At the TASK level, a neutral copper monovacancy (V_Cu) in AgCu4In [F-43m, no. 216] (periodic cell with 24 atoms) shows a DOS near EF (about ±0.4 eV) of 0.303 states/eV per atom.

According to DFT-PBEsol, a neutral C-on-N antisite in Nb2CN [Cmc21] (32-atom cell) has a DOS near EF (about ±0.4 eV) of 0.553 states/eV per atom.

At the DFT-PBEsol level, MoWP2O8F2 [P-1, no. 2] (remark: doubtful) shows a DOS near EF (about ±0.4 eV) of 0.323 states/eV per atom, a spin polarization near the Fermi level of -30.21 % and an energy relative to the composition-weighted average of WPO4F and MoPO4F in their C2/c forms of -35.71 meV atom⁻¹.

At the PBEsol+SOC level, a neutral uranium monovacancy (V_U) in U4Re7Si6 [Im-3m, no. 229] (periodic cell with 34 atoms) shows a DOS near EF (about ±0.4 eV) of 0.916 states/eV per atom.

At the HSEsol level, PtPd3Ga4 [R3, no. 146] shows a DOS near EF (about ±0.4 eV) of 0.213 states/eV per atom.

According to DFT-r2SCAN, a neutral niobium monovacancy (V_Nb) (site 2 of 6) in Nb14RuPt [Cmmm, no. 65] (periodic cell with 32 atoms) has a DOS near EF (about ±0.4 eV) of 0.895 states/eV per atom.

At the WC level, ZrTi2N3 [C2/m] shows a DOS near EF (about ±0.4 eV) of 0.399 states/eV per atom.

According to DFT-PBEsol, Pd6NiAg2Sn3 [C2/m] (remark: doubtful: the average over energy may be far from the value at the Fermi level itself, and can even change the other way) has a DOS near EF (about ±0.4 eV) of 0.431 states/eV per atom.

According to r²SCAN+rVV10, the neutral boron interstitial (B_i) in Cr4BiSe8 [R-3m, no. 166] (periodic cell with 26 atoms) has a DOS near EF (about ±0.4 eV) of 0.255 states/eV per atom, a spin polarization near the Fermi level of 57.76 %, a M_tot per cell of 23.36 μ_B and a maximum atom-resolved spin moment of 3.245 μ_B.

According to DFT-HSE06, an aluminum atom occupying a zinc lattice site (Al_Zn) (next to 8 Sc and 6 Zn) in Sc5FeZn4 [P4/mmm, no. 123] (1 in every 16 substituted) has a DOS near EF (about ±0.4 eV) of 0.498 states/eV per atom.

At the HSE06+D3(BJ) level, a neutral hafnium monovacancy (V_Hf) (site 2 of 4) in Hf4ZrSe8Te2 [P3m1, no. 156] (periodic cell with 45 atoms) shows a DOS near EF (about ±0.4 eV) of 0.091 states/eV per atom.

At the DFT-r2SCAN level, PdPtS4 [Fdd2, no. 43] shows a DOS near EF (about ±0.4 eV) of 0.504 states/eV per atom.

According to DFT-HSE06, a neutral nitrogen monovacancy (v_N) (site 1 of 6) in HfNb3V2N6 [P3m1, no. 156] (periodic cell with 48 atoms) has a DOS near EF (about ±0.4 eV) of 0.245 states/eV per atom.

At the DFT-HSE06 level, Mn3Fe3Co5Si5 [R3m] shows a DOS near EF (about ±0.4 eV) of 0.226 states/eV per atom, a spin polarization near the Fermi level of 31.30 % and a maximum atom-resolved spin moment of 3.476 μ_B.

At the DFT-PBEsol level, the neutral boron interstitial (B_i) in ScTi2Pt9 [P4/mmm, no. 123] (periodic cell with 24 atoms) shows a DOS near EF (about ±0.4 eV) of 0.736 states/eV per atom.

At the r²SCAN-L level, HfTaTe [P4/nmm, no. 129] (remark: doubtful) shows a DOS near EF (about ±0.4 eV) of 0.607 states/eV per atom.